DFT-PBEsol predicts that rhombohedral Ti8C5O3 [R-3m, rhombohedral] has a density of states within about 0.4 eV of the Fermi level of 0.349 states/eV per atom.